Simulation summary

HSE06 (partly with r²SCAN force constants) + T-matrix and Boltzmann transport predicts that a P substitutional on Si in 3C-silicon carbide (F-43m) (charge +1, defect conc. 1E20 cm-3, w/o free-carrier scattering) (remark: the same calculation in r2SCAN missed its lab check on dopants that give free carriers; the defect's scattering is probably a little low) has a LTC at 300 K with a 20 nm boundary MFP of 38.4 W/mK, a LTC at 300 K with a 100 nm boundary MFP of 116 W/mK and a LTC at 300 K with a 1000 nm boundary MFP of 284 W/mK.

r²SCAN + T-matrix and Boltzmann transport predicts that an Al substitutional on B in cubic boron arsenide (charge-neutral) (remark: this method missed its lab check) has a κ_L at 300 K with 1 × 10¹⁷ defects/cm³ of 1430 W/mK, a lattice thermal conductivity (LTC) with 1 × 10^18 defects/cm^3 at T = 300 K of 1230 W/mK, a lattice thermal conductivity κ_l (300 K, 1e19 defects/cm³) of 624 W/mK, a k_ph (300 K, defect conc. 1e20 cm⁻³) of 193 W/mK and a κ_ph (T = 300 K, n_def = 1 × 10²¹ cm⁻³) of 71.4 W/mK.

PBEsol (partly with r²SCAN force constants) + T-matrix and Boltzmann transport predicts that a Cu substitutional on Ga in zinc blende gallium(III) arsenide (F-43m) (charge -2, defect conc. 1E20 cm-3, w/o free-carrier scattering) (remark: the same calculation in r2SCAN missed its lab check on dopants that give free carriers; the defect's scattering is probably a little low; the change in the bonds probably reaches beyond the atoms calculated) has a LTC at 300 K with a 20 nm boundary MFP of 5.49 W/mK, a LTC at 300 K with a 100 nm boundary MFP of 11.6 W/mK and a LTC at 300 K with a 1000 nm boundary MFP of 21.4 W/mK.

PBEsol (partly with r²SCAN force constants) + T-matrix and Boltzmann transport predicts that a Si substitutional on Al in alpha-aluminium oxide (direction-averaged, defect charge -1, carrier-phonon scattering not included) (remark: the same calculation in r2SCAN missed its lab check on dopants that give free carriers; the defect's scattering is probably a little low; rough, as a distortion around the defect is nearly unstable) has a κ_L at 300 K with 1 × 10¹⁷ defects/cm³ of 36.4 W/mK, a lattice thermal conductivity (LTC) with 1 × 10^18 defects/cm^3 at T = 300 K of 36.0 W/mK, a lattice thermal conductivity κ_l (300 K, 1e19 defects/cm³) of 33.3 W/mK, a k_ph (300 K, defect conc. 1e20 cm⁻³) of 23.1 W/mK and a κ_ph (T = 300 K, n_def = 1 × 10²¹ cm⁻³) of 9.16 W/mK.

HSE06 (partly with r²SCAN force constants) + T-matrix and Boltzmann transport predicts that As on B's site in BN (F-43m) (neutral, 1e20 defects/cm³) (remark: the same calculation in r2SCAN missed its lab check; from a small supercell, whose images affect the defect strongly) has a LTC at 300 K with a 20 nm boundary MFP of 51.2 W/mK, a LTC at 300 K with a 100 nm boundary MFP of 107 W/mK and a LTC at 300 K with a 1000 nm boundary MFP of 167 W/mK.

r²SCAN + T-matrix and Boltzmann transport predicts that O on N's site in β-Si3N4 (P63/m) (2c (on the threefold axis) N site, charge +1, no free-carrier scattering, 1e20 defects/cm³, averaged over directions) (remark: this method missed its lab check on dopants that give free carriers; the defect's scattering is probably a little low; this method makes the pure crystal's conductivity far too high) has a LTC at 300 K with a 20 nm boundary MFP of 23.5 W/mK, a LTC at 300 K with a 100 nm boundary MFP of 60.1 W/mK and a LTC at 300 K with a 1000 nm boundary MFP of 128 W/mK.

PBEsol (partly with r²SCAN force constants) + T-matrix and Boltzmann transport gives a Cu substitutional on In in zinc blende indium(III) phosphide (F-43m) (-2 charge state, excluding phonon scattering by free carriers) (remark: the same calculation in r2SCAN missed its lab check on dopants that give free carriers; the defect's scattering is probably a little low; the change in the bonds probably reaches beyond the atoms calculated) a κ_L at 300 K with 1 × 10¹⁷ defects/cm³ of 51.1 W/mK, a lattice thermal conductivity (LTC) with 1 × 10^18 defects/cm^3 at T = 300 K of 50.6 W/mK, a lattice thermal conductivity κ_l (300 K, 1e19 defects/cm³) of 46.6 W/mK, a k_ph (300 K, defect conc. 1e20 cm⁻³) of 31.2 W/mK and a κ_ph (T = 300 K, n_def = 1 × 10²¹ cm⁻³) of 14.9 W/mK.

PBEsol (partly with r²SCAN force constants) + T-matrix and Boltzmann transport gives Sc on Mg's site in MgO (Fm-3m) (charge +1, no free-carrier scattering, 1e20 defects/cm³) (remark: the same calculation in r2SCAN missed its lab check on dopants that give free carriers; the defect's scattering is probably a little low) a lattice thermal conductivity at 300 K with defect scattering from force-constant changes only of 50.3 W/mK.

r²SCAN + T-matrix and Boltzmann transport gives a substitutional Sc dopant in silicon-I (charge -1, defect conc. 1E20 cm-3, w/o free-carrier scattering) (remark: this method missed its lab check on dopants that give free carriers; its structure depends on the supercell's size) a κ_L (300 K, defect mass perturbation only) of 143 W/mK and a lattice thermal conductivity at 300 K with defect scattering from force-constant changes only of 68.1 W/mK.

r²SCAN + T-matrix and Boltzmann transport predicts that Co on In's site in ZnInGaO4 (R3m) (ordered model, neutral, 1e20 defects/cm³, averaged over directions) (remark: this method missed its lab check; the real, disordered material conducts heat much less well) has a κ_L (300 K, defect mass perturbation only) of 23.8 W/mK and a lattice thermal conductivity at 300 K with defect scattering from force-constant changes only of 23.5 W/mK.

HSE06 (partly with r²SCAN force constants) + T-matrix and Boltzmann transport predicts that an As substitutional on O in monoclinic hafnium dioxide (P2_1/c) (O site with CN = 3, As off-center, q = -1, defect conc. 1E20/cm3, excl. free-carrier scattering, direction-averaged) (remark: the same calculation in r2SCAN missed its lab check on dopants that give free carriers; the defect's scattering is probably a little low; the host's anharmonic force constants fit less well than usual) has a lattice thermal conductivity at 300 K with defect scattering from force-constant changes only of 9.56 W/mK.

HSE06 (partly with r²SCAN force constants) + T-matrix and Boltzmann transport gives a Zr substitutional on Al in wurtzite aluminum nitride (defect charge +1, conc. 1E20 cm-3, w/o free-carrier scattering, directional avg.) (remark: the same calculation in r2SCAN missed its lab check on dopants that give free carriers; the defect's scattering is probably a little low) a LTC at 300 K with a 20 nm boundary MFP of 29.0 W/mK, a LTC at 300 K with a 100 nm boundary MFP of 58.7 W/mK and a LTC at 300 K with a 1000 nm boundary MFP of 90.8 W/mK.

PBEsol (partly with r²SCAN force constants) + T-matrix and Boltzmann transport predicts that a Ti substitutional on In in bixbyite indium sesquioxide (Ia-3) (In position of site symmetry C2, defect charge +1, electron-phonon scattering not included) (remark: the same calculation in r2SCAN missed its lab check on dopants that give free carriers; the defect's scattering is probably a little low) has a κ_L at 300 K with 1 × 10¹⁷ defects/cm³ of 12.8 W/mK, a lattice thermal conductivity (LTC) with 1 × 10^18 defects/cm^3 at T = 300 K of 12.8 W/mK, a lattice thermal conductivity κ_l (300 K, 1e19 defects/cm³) of 12.7 W/mK, a k_ph (300 K, defect conc. 1e20 cm⁻³) of 12.0 W/mK and a κ_ph (T = 300 K, n_def = 1 × 10²¹ cm⁻³) of 8.97 W/mK.

r²SCAN + T-matrix and Boltzmann transport predicts that an interstitial Cu atom in germanium-I (+1 charge state, excluding phonon scattering by free carriers) (remark: this method missed its lab check on dopants that give free carriers; rough, as an atom is too loosely held to be harmonic) has a κ_L at 300 K with 1 × 10¹⁷ defects/cm³ of 60.3 W/mK, a lattice thermal conductivity (LTC) with 1 × 10^18 defects/cm^3 at T = 300 K of 59.9 W/mK, a lattice thermal conductivity κ_l (300 K, 1e19 defects/cm³) of 57.1 W/mK, a k_ph (300 K, defect conc. 1e20 cm⁻³) of 43.7 W/mK and a κ_ph (T = 300 K, n_def = 1 × 10²¹ cm⁻³) of 21.5 W/mK.

PBEsol (partly with r²SCAN force constants) + T-matrix and Boltzmann transport predicts that an interstitial Si atom in cubic gallium(III) phosphide (charge +2, defect conc. 1E20 cm-3, w/o free-carrier scattering) (remark: the same calculation in r2SCAN missed its lab check on dopants that give free carriers; the defect's scattering is probably a little low; from a small supercell, whose images affect the defect strongly) has a LTC at 300 K with a 20 nm boundary MFP of 5.85 W/mK, a LTC at 300 K with a 100 nm boundary MFP of 12.3 W/mK and a LTC at 300 K with a 1000 nm boundary MFP of 27.1 W/mK.

r²SCAN + T-matrix and Boltzmann transport predicts that interstitial B in wurtzite GaN (P63mc) (charge +3, no free-carrier scattering, averaged over directions) (remark: this method missed its lab check on dopants that give free carriers; the defect's scattering is probably a little low; rough, as it's largely extrapolated to long waves) has a κ_ph (T = 300 K, n_def = 1 × 10²¹ cm⁻³) of 22.8 W/mK.

r²SCAN + T-matrix and Boltzmann transport predicts that an As substitutional on Ga in β-gallia (1×10²⁰ cm⁻³ defects of charge +2 on octahedral gallium sites, free-carrier scattering omitted, a axis longest and b shortest) (remark: this method missed its lab check on dopants that give free carriers; the defect's scattering is probably a little low) has a lattice thermal conductivity κ_lat in the [100] direction at 300 K of 13.4 W/mK, a lattice thermal conductivity along the b axis at 300 K of 21.1 W/mK and a κ_ph (⊥ ab, T = 300 K) of 17.3 W/mK.

PBEsol (partly with r²SCAN force constants) + T-matrix and Boltzmann transport gives a Be substitutional on In in zinc blende indium(III) arsenide (F-43m) (charge -1, defect conc. 1E20 cm-3, w/o free-carrier scattering) (remark: the same calculation in r2SCAN missed its lab check on dopants that give free carriers; the defect's scattering is probably a little low; the host's gap nearly or wholly closes in this functional) a lattice thermal conductivity at 300 K with defect scattering from force-constant changes only of 16.7 W/mK.

PBEsol (partly with r²SCAN force constants) + T-matrix and Boltzmann transport gives an interstitial Mg atom in zinc blende GeSi (F-43m) (ordered structure, +2 charge state, defect concentration 1×10²⁰ cm⁻³, electron-phonon scattering neglected) (remark: the same calculation in r2SCAN missed its lab check on dopants that give free carriers; the real, disordered material conducts heat much less well) a LTC at 300 K with a 20 nm boundary MFP of 7.60 W/mK, a LTC at 300 K with a 100 nm boundary MFP of 17.0 W/mK and a LTC at 300 K with a 1000 nm boundary MFP of 38.0 W/mK.

r²SCAN + T-matrix and Boltzmann transport gives an interstitial N atom in cubic diamond (carbon) (charge -1, defect conc. 1E20 cm-3, w/o free-carrier scattering) (remark: this method missed its lab check on dopants that give free carriers) a LTC at 300 K with a 20 nm boundary MFP of 64.2 W/mK, a LTC at 300 K with a 100 nm boundary MFP of 183 W/mK and a LTC at 300 K with a 1000 nm boundary MFP of 414 W/mK.

PBEsol (partly with r²SCAN force constants) + T-matrix and Boltzmann transport predicts that a P substitutional on O in bromellite (beryllia) (defect charge -1, conc. 1E20 cm-3, w/o free-carrier scattering, directional avg.) (remark: the same calculation in r2SCAN missed its lab check on dopants that give free carriers; the change in the bonds probably reaches beyond the atoms calculated) has a κ_L (300 K, defect mass perturbation only) of 272 W/mK.

PBEsol (partly with r²SCAN force constants) + T-matrix and Boltzmann transport predicts that a Si substitutional on Al in zinc blende aluminum arsenide (F-43m) (charge +1, defect conc. 1E20 cm-3, w/o free-carrier scattering) (remark: the same calculation in r2SCAN missed its lab check on dopants that give free carriers; the defect's scattering is probably a little low) has a LTC at 300 K with a 20 nm boundary MFP of 7.26 W/mK, a LTC at 300 K with a 100 nm boundary MFP of 17.5 W/mK and a LTC at 300 K with a 1000 nm boundary MFP of 37.5 W/mK.

r²SCAN + T-matrix and Boltzmann transport gives an As substitutional on Zn in B4 zinc(II) oxide (charge +3, defect conc. 1E20 cm-3, w/o free-carrier scattering) (remark: this method missed its lab check on dopants that give free carriers; the defect's scattering is probably a little low) a phonon thermal conductivity normal to the c-axis at 300 K of 25.5 W/mK and a lattice thermal conductivity along the c axis at 300 K of 27.3 W/mK.

HSE06 (partly with r²SCAN force constants) + T-matrix and Boltzmann transport predicts that Mo on Sn's site in rutile SnO2 (P42/mnm) (charge +2, no free-carrier scattering, 1e20 defects/cm³, averaged over directions) (remark: the same calculation in r2SCAN missed its lab check on dopants that give free carriers; the defect's scattering is probably a little low; the change in the bonds probably reaches beyond the atoms calculated) has a lattice thermal conductivity at 300 K with defect scattering from force-constant changes only of 32.8 W/mK.